DFT results

Formula	Space group	System	Theory	Result
VPt3	Pm-3m	+3% uniaxial strain along [001], other dimensions held	PBEsol+DMFT	largest lasting moment of a d shell in the paramagnet 1.431 μB; largest instantaneous moment of a d shell 2.251 μB; mass enhancement of the quasiparticles 2.184
Ba2 Ca2 O1 P2	I4/mmm, No. 139	-	r²SCAN-L	calculated band gap 0.75 eV
wurtzite InP	P63mc, No. 186	under +4.5% shear between [11-20] and [0001]	DFT-HSE06	lowest optical phonon at the zone centre (negative if imaginary) 55.78 cm⁻¹
ZrVGa	I4/mmm	-	DFT-PBEsol	density of states within about 0.2 eV of the Fermi level 0.979 states/eV per atom; shear modulus (Hill average) 69.38 GPa; Young's modulus (Hill average) 179.4 GPa; elastic constant C11 187.4 GPa; elastic constant C12 145.2 GPa; elastic constant C13 92.42 GPa
Ge2 Mo1 Ti3	P2/m, No. 10	-	DFT-HSE06	density of states within about 0.4 eV of the Fermi level 0.563 states/eV per atom
Pt1 Ta1	Pmma, No. 51	uniaxially strained by -1% along [001]	DFT-r2SCAN	lattice constant a 4.662 Å; lattice constant b 2.794 Å; lattice constant c 4.950 Å; density 19.37 g/cm³; mean distance to the nearest neighbour 2.794 Å; shortest distance from Ta to its first shell of neighbours 2.794 Å
Ga1 Ni2 Zr2	Cmmm, No. 65	-	DFT-PBEsol	energy of formation -0.57 eV/atom
Ga1 Mg1 Ni2	P63/mmc, No. 194	-	DFT-r2SCAN	volume 13.8 Å³/atom
Hg2Cd3S5	R3m	-	DFT-r2SCAN	lowest optical phonon at the zone centre (negative if imaginary) 19.81 cm⁻¹
Cs1 In1 O2	R-3m, No. 166	-	r²SCAN+D4	volume 16.9 Å³/atom
Ag2 Be1 Ge1 Se1 Te3	P1, No. 1	-	DFT-HSE06	longest distance from Ag to its first shell of neighbours 2.821 Å
Li1 Na1 Se2 Zn1	Cm, No. 8	-	PET-OMAD-S+D3(BJ) (machine-learned potential)	volume 19.4 Å³/atom